Simulation summary

formula; method; remark; result
Sc(10-10)/ML phosphorene; r2SCAN+rVV10 with HSE06 band edges; "the sheet didn't stay whole; this method failed a lab check: a barrier's change between two contacts, against spectra"; "φBn 1.054 eV; φBp 0.464 eV"
Pnma Co2Si(101) on P-3m1 CaMg2As2(0001); r2SCAN+rVV10; this method failed a lab check: work of separation; W_sep 1.88 J/m2
P-4m2 InGaP2(112) [zincblende (110)] on P-4m2 Ga2AsP(100) [zincblende (110)], fit 3; r2SCAN+rVV10; -; "W_sep 1.97 J/m2; closest approach of atoms across the junction 2.34 Å; potential step due to the interface dipole -0.08 eV"
tetragonal Zr9S2(110) on a fluorite-type NiSi2(110) substrate; r2SCAN+rVV10; -; "W_sep 3.77 J/m2; d_min (film–substrate) 2.55 Å; work function of Zr9S2 minus that of NiSi2 -1.29 eV"
a-SiO2/largely crystalline HfO2 with a mixed MgO_x–ScO_x layer (75% Mg, 25% Sc); r2SCAN with HSE06's opening; a learned potential made the glass; calculated bandgap (slab calculation) 4.913 eV
amorphous BLaO3 deposited on GaSb; dielectric-dependent PBE0; "a learned potential made the glass; this method failed its lab check"; calculated Eg (insulator) 6.772 eV
crystalline PtZn on amorphous HfO2 with 4.5 O/nm² between them; r2SCAN; a learned potential made the glass; "work function Φ of the detached electrode 5.555 eV; work per unit area to separate the interface without relaxation 3.076 J/m2"
tetragonal TiGa3(112) on a tetragonal NiSi3P4(100) substrate; r2SCAN+rVV10; this method failed a lab check: work of separation; W_sep 1.80 J/m2
cubic ZnS(110) on a monoclinic Cu2SnS3(010) substrate; r2SCAN+rVV10; -; "W_sep 1.31 J/m2; d_min (film–substrate) 2.29 Å; interfacial dipole shift -0.35 eV"
largely disordered AlPb on amorphous ZrO2 with 2 O/nm² between them; r2SCAN with HSE06 band edges; "a learned potential made the glass; doubtful"; φBp 4.085 eV
γ-AgI(110) on a tetragonal HgCdTe2(100) [zincblende (110)] substrate, coincidence cell 2; r2SCAN+rVV10; -; "W_sep 0.55 J/m2; closest approach of atoms across the junction 2.72 Å; potential step due to the interface dipole 0.47 eV"
Ca5Sb3–CdS(10-10) interface; r2SCAN with HSE06 band edges; this method failed its lab check; "φBn -0.25 eV; φBp 2.41 eV"
cubic MgS(100)/tetragonal ZnGa2Te4(100) stack; r2SCAN+rVV10 with HSE06 band edges; -; "valence-band edge of MgS above that of ZnGa2Te4 -0.28 eV; conduction-band edge of MgS above that of ZnGa2Te4 2.02 eV"
cubic YMg(110)/monoclinic As2Te3(201) contact; r2SCAN+rVV10 with HSE06 band edges; this method failed a lab check: a barrier's change between two metals on one substrate; "φBn 0.18 eV; φBp 0.49 eV"
orthorhombic SrGd2O4(001) on an orthorhombic Ag2O3(010) substrate; r2SCAN+rVV10; -; "W_sep 2.25 J/m2; d_min (film–substrate) 1.97 Å; interfacial dipole shift -1.91 eV"
ZrNi–InAs(110) interface; r2SCAN; -; interface energy E_int -0.14 J/m2